BiSbSeTe2, 2D form / HSE06@PBE / ionization energy: 5.42 eV